Calculated properties

Q: What does r²SCAN give for Ta2NbRh (No. 123)?
A: The states at Fermi level with spin-orbit coupling is 0.83 per eV per atom and the cohesive energy with spin-orbit coupling is 6.95 eV/atom.

Q: What does r²SCAN give for Zr2Pt2Zn (No. 127)?
A: The states at Fermi level with spin-orbit coupling is 0.57 per eV per atom and the cohesive energy with spin-orbit coupling is 5.50 eV/atom.

Task: estimate the r²SCAN result for Rh4Ir5 (No. 139).
Answer: states at Fermi level with spin-orbit coupling 0.92 per eV per atom and cohesive energy with spin-orbit coupling 5.92 eV/atom

Task: estimate the r²SCAN result for LaIrAl (Pnma).
Answer: states at Fermi level with spin-orbit coupling 0.56 per eV per atom and cohesive energy with spin-orbit coupling 5.47 eV/atom

Task: estimate the r²SCAN result for Pd5Pt6In (No. 71).
Answer: states at Fermi level with spin-orbit coupling 1.29 per eV per atom

Task: estimate the r²SCAN result for Sr2MgAu2Zn (Ibam).
Answer: states at Fermi level with spin-orbit coupling 0.63 per eV per atom

Q: What does r²SCAN give for VAu6In (No. 123)?
A: The states at Fermi level with spin-orbit coupling is 0.46 per eV per atom.

Q: What does r²SCAN give for Ba6NiAu2 (No. 58)?
A: The states at Fermi level with spin-orbit coupling is 0.64 per eV per atom.

Q: What does r²SCAN give for SrIr4Si3 (P4/mmm)?
A: The states at Fermi level with spin-orbit coupling is 0.38 per eV per atom.

Task: estimate the r²SCAN result for AgPuTiS4 (No. 74).
Answer: states at Fermi level with spin-orbit coupling 0.56 per eV per atom

Task: estimate the r²SCAN result for NbCoRhIr (Pmmm).
Answer: states at Fermi level with spin-orbit coupling 0.52 per eV per atom and cohesive energy with spin-orbit coupling 6.09 eV/atom

Q: What does r²SCAN give for Gd3Sn7 (No. 65)?
A: The states at Fermi level with spin-orbit coupling is 0.39 per eV per atom.